Computed values

formula & symmetry & system & theory & result \\
\hline
CrMoC & #156 & - & DFT (r2SCAN) & heat of formation 0.04 eV atom⁻¹ \\
VOCl (vanadium oxymonochloride) & #59 & 2D form, layer number N = 1 & rev-vdW-DF2 & DOS near EF (about ±0.2 eV) 0.788 states/eV per atom; spin polarization P close to the Fermi level 100 %; maximum site-projected spin moment 1.872 μ_B \\